{"compound": "Al(CH3)3Br(ads) → Al(CH3)3(ads) + Br(ads) on Al-terminated D023-ZrAl3(110)", "method": "r²SCAN+rVV10//rev-vdW-DF2", "remark": "this method puts whole depositions too far uphill", "energy of reaction with all species adsorbed separately [eV]": -0.92}
{"compound": "reaction SiH4* → SiH3* + H* on Si-terminated Mo3Si(110) precovered with 3.7 PF3 per nm²", "system": "in-plane cell area 1.35 nm²", "method": "optB88-vdW//rev-vdW-DF2", "remark": "not checked against measurements; the layer rearranges into a higher form than its reference, and a lower one may exist", "energy of reaction with all species adsorbed separately [eV]": 0.20}
{"compound": "Si3H8* → SiH3SiH2* + SiH3* step on a mixed Ni/Si-terminated NiSi(111) slab carrying 6.9 co-adsorbed Cl per nm²", "system": "in-plane cell area 1.16 nm²", "method": "rev-vdW-DF2", "remark": "not checked against measurements; an adsorbed state may be short-lived", "energy of reaction with all species adsorbed separately [eV]": -0.71}
{"compound": "N2H4* → 2 NH2* on Cp-precovered Ir(211) (1.6 Cp/nm²)", "system": "in-plane cell area 1.82 nm²", "method": "rev-vdW-DF2", "remark": "not checked against measurements", "energy of reaction with all species adsorbed separately [eV]": -2.49}
{"compound": "Si(111):H (1 H per top Si)", "system": "etch step (*Si)GeH2Cl + H(g) → *Si• + GeH3Cl(g) (H• breaking the last Ge-Si back bond, from the Ge side), simulation cell of 1.15 nm²", "method": "HSE06-D3(BJ)//r²SCAN+rVV10", "remark": "not checked against measurements", "energy of reaction for infinitely separated reactants and products [eV]": -0.56, "reaction energy ΔE_r (free reactants to adsorbed products, desorption excluded) [eV]": -0.93, "desorption energy E_des of the volatile product [eV]": 0.37}
{"compound": "reaction HfH(cyclo[CCHCHCHCH])(Cp)* → HfH(Cp)* + cyclo[CCHCHCHCH]* on Hf/N-terminated HfN(100)", "method": "RPBE//rev-vdW-DF2", "remark": "this method puts whole depositions too far uphill", "energy of reaction with all species adsorbed separately [eV]": 1.11}
{"compound": "CH3OH(a) → CH2OH(a) + H(a) on Ru(0001) precovered with 1.3 2,3-dimethylbutadiene/nm²", "system": "1.59 nm² cell, dmbd: 2,3-dimethylbutadiene", "method": "optB88-vdW//rev-vdW-DF2", "remark": "not checked against measurements", "energy of reaction with all species adsorbed separately [eV]": -0.06}
{"compound": "the reaction AlCl3* + CuI* → AlCl3I* + Cu* on Al/Cu-terminated θ-CuAl2(101)", "method": "optB88-vdW//rev-vdW-DF2", "remark": "this method puts whole depositions too far uphill", "energy of reaction with all species adsorbed separately [eV]": 0.55}
{"compound": "standard-density a-SiO2 network prepared by the bond-switch technique", "system": "reaction Si-O + HBr → Si-Br + H-O of one molecule with one Si-O bond, local geometry of one site selected for a low transition state: Si–O 1.64 Å, Si–O–Si 113°, 4 O nearest neighbours at the attacked Si, 2 Si at the leaving O", "method": "r²SCAN+rVV10", "remark": "this method missed its lab check on reaction energies; the glass is a bond-switching model", "Δ_rE relative to the infinitely separated molecule and glass, negative if exoergic [eV]": 0.49}
{"compound": "the reaction Ti(CH3)Cl3* + H* → TiCl3* + CH4* on Si/Ti-terminated Ti5Si3(0001)", "method": "r²SCAN+rVV10//rev-vdW-DF2", "remark": "this method puts whole depositions too far uphill; run without spin, with rev-vdW-DF2's change with spin added; the program warned about an electronic state", "energy of reaction with all species adsorbed separately [eV]": -0.05}
{"compound": "bare Pt(111)", "system": "reaction SiH4 → SiH3* + H* (dissociative adsorption), 1.07 nm² cell", "method": "RPBE//r²SCAN+rVV10", "remark": "not checked against measurements; its electronic state is in doubt", "product energy referenced to the separated reactants, at the energetically preferred site found [eV]": -1.03}
{"compound": "clean Co(0001)", "system": "reaction AlMe3 → AlMe2* + Me* (dissociative adsorption), A = 0.84 nm² per surface cell", "method": "r²SCAN+rVV10", "remark": "not checked against measurements", "product energy referenced to the separated reactants, at the energetically preferred site found [eV]": -1.94}